We ran r²SCAN on Zn segregated at the Σ9 (114)[1-10] symmetric tilt grain boundary in bcc Mo (substitutional at a Mo site 1.9 Å from the GB plane, one solute per 0.84 nm²) (remark: this method missed its lab check) and found that its energy of the segregated solute minus that of the solute on a substitutional site in bulk Mo is -0.18 eV.